When TaAl (No. 141) is calculated with optB88-vdW, the density of states within about 0.2 eV of the Fermi level is 0.588 states/eV per atom and the mean Fermi velocity is 4.816 10⁵ m/s.